Simulation summary

## gas-phase reaction Al(Me-amd)3 → Al(Me-amd)2 + Me-amd, Me-amd: N,N'-dimethylacetamidinato
a collision-limit estimate on ωB97M(2)//PBE0-D3(BJ) results
remark: not checked against measurements
maximum possible log10 k∞ at 200 °C, k∞ in s⁻¹: -31.1
maximum possible log10 k∞ at 300 °C, k∞ in s⁻¹: -22.0
maximum possible log10 k∞ at 400 °C, k∞ in s⁻¹: -15.7

## SiOCN glass (H atomic fraction 11%, model stoichiometry Si40O40N18C10H14), reaction Si-N + HCl → Si-Cl + H-N of one molecule with one Si-N bond, at one 1.72 Å bond picked for a low transition state, with the attacked Si bonded to 1 O and 3 N, and the leaving N to 1 H and 2 Si at angles of 116° and 116° to the bond
PBE0-D3(BJ) on r²SCAN+rVV10 geometries results
remark: the glass is a bond-switching model
theoretical zone-centre energy gap of the cell prior to the molecule's arrival: 6.04 eV
theoretical E_g (supercell, Γ, pre-reaction complex): 6.05 eV